## monoclinic niobium ditelluride in C2/m, Cd atom occupying a Nb lattice site (CdNb) (site 2 of 2), on 1 of 9 sublattice sites
HSE06 results
DOS near EF (about ±0.4 eV): 0.357 states/eV per atom

## Mo4ReS5Se5 in P1
TM results
DOS near EF (about ±0.4 eV): 0.460 states/eV per atom
spin polarisation of the electronic states near the Fermi level: 3.65 %
largest local spin magnetic moment μ_spin: 0.316 μB

## HfTi6Sn4 in R-3m, neutral Ti-on-Hf antisite (TiHf), 44-atom supercell
HSE06 results
DOS near EF (about ±0.4 eV): 0.703 states/eV per atom

## scandium monotelluride in P63/mmc
HSE06 results
DOS near EF (about ±0.4 eV): 0.507 states/eV per atom